Calculated properties

When ScSnTe (P4/nmm) is calculated with DFT-r2SCAN, the volume is 25.3 Å³/atom.
When Pb2Fe2OS2F2 (I4/mmm) (-3% biaxial strain in the (001) plane, other dimensions held) is calculated with HISS, the highest spin moment of any atom is 3.448 μ_B, the energy relative to the unstrained structure is 25.22 meV per atom and the avg. in-plane stress (+ = tension) is -8.677 GPa.
We ran DFT (LDA) on In3Al2As3Sb2 (R3m) (remark: doubtful: it includes the strain energy of another functional's geometry) and found that its formation enthalpy is -0.17 eV per atom.
When MoRuSi (I4mm) is calculated with r2SCAN+D3(BJ)-ATM, the average DOS within approximately ±0.2 eV of the Fermi level is 0.556 states/eV per atom, the mean Fermi velocity ⟨vF⟩ is 3.971 10⁵ m/s, the ħω_p (directional average) is 4.829 eV, the ωp (basal plane) is 5.295 eV, the ωp ∥ c is 3.726 eV and the ρ0λ averaged over transport directions is 10.37 10⁻¹⁶ Ω m².
We ran DFT-HSE06 on TiMoN2 (P-6) (on the lattice of ZrMoN2) and found that its average DOS within approximately ±0.4 eV of the Fermi level is 0.178 states/eV per atom.
When MgMnPt2 (Pmmm) (+2.25% axial strain along [110] at fixed cross-section) is calculated with DFT-PBEsol, the calculated bandgap is 0.00 eV.
When Hf2RhCu3 (P4mm) (at 16 GPa) is calculated with vdW-DF3-opt1, the average DOS within approximately ±0.2 eV of the Fermi level is 0.484 states/eV per atom.
We ran DFT-PBEsol on Y2HfNbSi2 (P-4m2) and found that its elastic stiffness constant C33 is 191.2 GPa, its elastic stiffness constant C44 is 56.82 GPa, its ħω_p (directional average) is 2.684 eV, its ωp (basal plane) is 2.904 eV, its ωp ∥ c is 2.179 eV and its ρ0λ averaged over transport directions is 21.72 10⁻¹⁶ Ω m².
We ran DFT-PBEsol on ScSbS2 (P1) (in the unit cell of ScBiS2) and found that its minimum optical phonon frequency ω_min at the Γ point (imaginary modes negative) is 48.67 1/cm.
When LaYO3 (R-3) is calculated with DFT-PBEsol, the elastic stiffness constant C33 is 135.7 GPa, the elastic stiffness constant C44 is 47.02 GPa, the Poisson's ratio νH in the Hill approximation is 0.330, the aggregate compressional wave velocity VP is 5.684 km/s, the S-wave velocity of the polycrystalline material is 2.866 km/s and the Debye characteristic temperature from elastic data is 382.5 K.
When ScHfB4 (Immm) is calculated with r2SCAN+SOC, the volume is 9.9 Å³/atom.
When Ta7Mo (Cmmm) (-2.4% biaxial strain in the (010) plane, other dimensions held) is calculated with WC, the average DOS within approximately ±0.2 eV of the Fermi level is 1.118 states/eV per atom.
When rhombohedral BiFeO3 (R3c) (-3% (0001) biaxial strain) is calculated with PBEsol0 (remark: without LO-TO splitting), the highest optical phonon frequency at Γ is 735 1/cm. As measured, unstrained BiFeO3 (R3c) has a highest zone-centre phonon of 598.84 cm⁻¹ (E mode, highest Raman-active mode).
We ran PET-OMat-S (machine-learned potential) on Mg2Cd2S3Se (P3m1) and found that its minimum optical phonon frequency ω_min at the Γ point (imaginary modes negative) is 33.62 1/cm, its average κL at 300 K is 8.105 W/mK, its lattice thermal conductivity perpendicular to the c axis at 300 K is 9.526 W/mK, its phonon thermal conductivity along the c-axis at 300 K is 5.262 W/mK and its lattice thermal conductivity (κxx + κyy + κzz)/3 at 300 K with one isotope per element is 8.398 W/mK.
We ran DFT-PBEsol on Ga5AsSb4 (Imm2) and found that its formation enthalpy is -0.15 eV per atom.
We ran DFT-r2SCAN on Li2BiSbSe4 (P2/m) (in the unit cell of Li2BiSbS4) and found that its average nearest-neighbor distance is 2.706 Å and its ⟨dNN⟩ (Se site, 6-fold coordination) is 2.762 Å.
We ran DFT-HSE06 on Al2BSb3 (I-4m2) and found that its volume is 25.3 Å³/atom.
When Al2InBNP3 (Cm) is calculated with MACE-MPA-0 (machine-learned potential), the bulk modulus B0 is 75 GPa.
When SrScAg5 (I-4m2) is calculated with DFT-PBEsol, the minimum optical phonon frequency ω_min at the Γ point (imaginary modes negative) is 59.84 1/cm.
We ran DFT-HSE06 on ordered Cd0.625Hg0.375S (P3m1) (-2% (0001) biaxial strain) and found that its calculated minimum direct energy gap is 1.207 eV, its energy relative to the unstrained structure is 6.402 meV per atom and its avg. in-plane stress (+ = tension) is -2.008 GPa.
When CsMgSbBr6 (P312) is calculated with DFT-PBEsol (remark: doubtful), the effective mass of electrons is 0.98 m0.
We ran SCAN+rVV10 on Lu2Sc2S4BrCl3 (Fmm2) and found that its mixing energy relative to LuScS2Br2 and LuScS2Cl2 in the Pmm2 structure is 2.957 meV per atom.
We ran DFT-HSE06 on TiCoPtAl (F222) and found that its volume is 13.5 Å³/atom.
When Zn2AlIn3O8 (R-3m) is calculated with r2SCAN+D4, the formation enthalpy is -2.03 eV per atom.
We ran r2SCANh on RbLiCdO2 (C2/m) and found that its calculated minimum direct energy gap is 2.508 eV.
We ran DFT-r2SCAN on Sr2YScNi4Zn2 (C222) and found that its average DOS within approximately ±0.2 eV of the Fermi level is 0.636 states/eV per atom.
When Mn2Pb (P6_3/mmc) is calculated with DFT-r2SCAN (remark: doubtful), the elastic stiffness constant C11 is 56.55 GPa, the elastic stiffness constant C12 is 77.61 GPa, the elastic stiffness constant C13 is 8.57 GPa, the elastic stiffness constant C33 is 132.6 GPa, the elastic stiffness constant C44 is 17.33 GPa and the highest Γ-point phonon frequency of the simulation cell is 175.1 1/cm.
When ScPtPd2 (P4/mmm) (at 10 GPa) is calculated with MACE-MPA-0 (machine-learned potential), the minimum optical phonon frequency ω_min at the Γ point (imaginary modes negative) is 126.4 1/cm.
We ran DFT-r2SCAN on Rh2CuZn3 (Cmmm) (remark: without LO-TO splitting) and found that its highest optical phonon frequency at Γ is 256 1/cm.
We ran DFT-HSE06 on MgO (Fm-3m) (+1.2% biaxial strain in the (110) plane) and found that its calculated minimum direct energy gap is 6.328 eV. In the lab, unstrained MgO (magnesia, Fm-3m) shows a band gap of 7.8 eV.
When CsNaCdS2 (P3m1) is calculated with WC, the formation enthalpy is -0.94 eV per atom.
We ran PET-MAD-S 1.6 (machine-learned potential) on CsY2TlSe4 (P-6m2) ([0001] axis strained uniaxially by +0.5%) and found that its volume is 31.0 Å³/atom.